SrLaIn₂ [P2₁/m] / DFT (r2SCAN) / bulk resistivity times mean free path along the axis where the product is largest 104 ×10⁻¹⁶ Ω m²
VRhPdCu [P4mm] / DFT (r2SCAN) / bulk resistivity times mean free path along the axis where the product is largest 49.0 ×10⁻¹⁶ Ω m²
La₁₀Ge₃Sb₃ [P6̄2m] / DFT (r2SCAN) / bulk resistivity times mean free path along the axis where the product is largest 42.0 ×10⁻¹⁶ Ω m² / degree of transport spin polarisation 50 %
MnRhCuZn [I-4m2] / DFT (r2SCAN) / bulk resistivity times mean free path along the axis where the product is largest 27.4 ×10⁻¹⁶ Ω m²
TiTaTe₄ [P2/m] / r2SCAN+rVV10 / bulk resistivity times mean free path along the axis where the product is largest 208 ×10⁻¹⁶ Ω m²
RhPtGa₂ [P4/mmm] / DFT (r2SCAN) / bulk resistivity times mean free path along the axis where the product is largest 16.2 ×10⁻¹⁶ Ω m²
Mg₇In₅ [C2/m] / DFT (r2SCAN) / bulk resistivity times mean free path along the axis where the product is largest 14.3 ×10⁻¹⁶ Ω m²
Ru₂CrGe [P4/mmm] / DFT (r2SCAN) / bulk resistivity times mean free path along the axis where the product is largest 47.7 ×10⁻¹⁶ Ω m²